Simulation summary

r2SCAN+SOC run on tetragonal BaCaZn [P4/mmm], (110) facet, slab thickness = 8.2 Å (remark: doubtful: it includes the strain energy of another functional's geometry) finished: γ_surf = 0.46 J m⁻²
PBEsol run on tetragonal B2HfNi2 [I4/mmm] finished: volume = 10.0 A^3/atom